Calculated properties

RPBE ΔSCF on r²SCAN+rVV10 geometries run on bare Mo(110), surface Mo atom (bonded to 10 Mo, and to C of the adsorbate; level with the adsorbate-free surface's top heavy atom; one of 2 alike) beside intact adsorbed CpH, coverage 0.89 per nm² (remark: its lab check passed, but had no case like this) finished: Mo 3d5/2 BE (vs. E_F, one-point calibration to experiment) = 227.66 eV, Mo 3d5/2 core-level shift with respect to the substrate line = -0.24 eV